DFT results

We ran r²SCAN on Al4SiGe3P4 [Cm] (+1% biaxial strain in the (001) plane) (remark: without LO-TO splitting) and found that its highest Γ-point phonon frequency is 432 cm^-1.
We ran HSE12 on Ni3AgAu2In6 [No. 148] and found that its calculated band gap is 0.00 eV.